[r2SCAN] rhombohedral La6CoRu [R-3, rhombohedral]: ε″ (interband, 0.5 eV) = 70, ε″ (interband, 0.75 eV) = 43, ε″ (interband, 1 eV) = 42, ε″ (interband, 1.25 eV) = 36, ε″ (interband, 1.5 eV) = 28, ε″ (interband, 2 eV) = 20
[r2SCAN] cubic Ni2CuAl [Fm-3m, cubic]: ε″ (interband, 3 eV) = 7.1, ε″ (interband, 5 eV) = 7.3
[r2SCAN] orthorhombic TaZnAl4 [Pmmm, orthorhombic]: ε″ (interband, 3 eV) = 24, ε″ (interband, 5 eV) = 9.4
[r2SCAN] tetragonal Sc6InBi [P4/mmm, tetragonal]: ε″ (interband, 0.5 eV) = 59, ε″ (interband, 0.75 eV) = 39, ε″ (interband, 1 eV) = 25, ε″ (interband, 1.25 eV) = 17, ε″ (interband, 1.5 eV) = 15, ε″ (interband, 2 eV) = 14
[r2SCAN] rhombohedral La2YCu2Al7 [R-3m, rhombohedral]: ε″ (interband, 3 eV) = 17, ε″ (interband, 5 eV) = 8.5
[r2SCAN] orthorhombic TbRhGe2 [Immm, orthorhombic]: ε″ (interband, 0.5 eV) = 46, ε″ (interband, 0.75 eV) = 31, ε″ (interband, 1 eV) = 26, ε″ (interband, 1.25 eV) = 21, ε″ (interband, 1.5 eV) = 19, ε″ (interband, 2 eV) = 16
[r2SCAN] orthorhombic CuPdSe2 [Pmna, orthorhombic]: ε″ (interband, 3 eV) = 7.4, ε″ (interband, 5 eV) = 6.3
[r2SCAN] orthorhombic Y3Ni4 [Immm, orthorhombic]: ε″ (interband, 0.5 eV) = 60, ε″ (interband, 0.75 eV) = 40, ε″ (interband, 1 eV) = 33, ε″ (interband, 1.25 eV) = 30, ε″ (interband, 1.5 eV) = 28, ε″ (interband, 2 eV) = 24
[r2SCAN] hexagonal CaVB4 [P6/mmm, hexagonal]: ε″ (interband, 3 eV) = 11, ε″ (interband, 5 eV) = 7.5
[r2SCAN] orthorhombic Hf3Zr2Rh3 [Immm, orthorhombic]: ε″ (interband, 0.5 eV) = 65, ε″ (interband, 0.75 eV) = 55, ε″ (interband, 1 eV) = 46, ε″ (interband, 1.25 eV) = 35, ε″ (interband, 1.5 eV) = 33, ε″ (interband, 2 eV) = 22
[r2SCAN] Ir2MoAl [P4/mmm]: ε″ (interband, 0.5 eV) = 21, ε″ (interband, 0.75 eV) = 18, ε″ (interband, 1 eV) = 22, ε″ (interband, 1.25 eV) = 22, ε″ (interband, 1.5 eV) = 22, ε″ (interband, 2 eV) = 39
[r2SCAN] monoclinic Ba3Mg2Ag4 [C2/m, monoclinic]: ε″ (interband, 3 eV) = 4.1, ε″ (interband, 5 eV) = 3.0